{"formula": "α-cristobalite SiO2(101) surface with 4.9 single silanol groups/nm²", "case": "reaction O-GaEt2* + N2H4 → O-GaEt(NHNH2)* + C2H6 (co-reactant's ligand exchange; following O-H* + GaEt3 → O-GaEt2* + C2H6; the grafted Ga is bonded to one O and one OH of the surface), calculated in a cell of 1.63 square nanometers", "xc": "rev-vdW-DF2//r²SCAN+rVV10", "remark": "not checked against measurements; includes a rearrangement of the surface", "adsorption energy E_ads of the reactant (negative = exothermic) [eV]": -1.08}
{"formula": "otherwise H-covered Si(110)", "case": "reaction SiH2Cl2(g) → SiHCl2* + H* (dissociative adsorption) at two top atoms that face each other across a trough (bare Si and bare Si), 1.25 nm² cell", "xc": "HSE06-D3(BJ)//r²SCAN+rVV10", "remark": "not checked against measurements", "E_ads before reaction (negative = bound) [eV]": -0.46, "energy of the product relative to the separated reactants [eV]": -2.54}
{"formula": "β-phase Si3N4 (0001) surface functionalized with NH2 at 6.0 groups/nm² and NH at 6.0 groups/nm²", "case": "etch step (*N)SiF3 + Cl2(g) → *NCl + SiClF3(g) (Cl2 breaking the last Si-N back bond; once the site has reacted with 2 HF; the site also has a dative bond), computational cell spanning 1.50 nm² in the surface plane", "xc": "RPBE//r²SCAN+rVV10", "remark": "not checked against measurements; the reference surface relaxed to a lower form", "adsorption energy E_ads before reaction (negative = exothermic) [eV]": 0.04}